Task: estimate the r²SCAN result for a neutral N-site vacancy (V_N) (site 4 of 6) in trigonal Sc3InAl2N6 (P3m1) (48-atom cell, μi = μi(pure element)).
Answer: formation enthalpy 2.37 eV